DFT results

## FeCo5Ga4 in P4/mmm, +1.6% biaxial strain in the (100) plane
mTASK results
magnetic moment: 0.63 μ_B/atom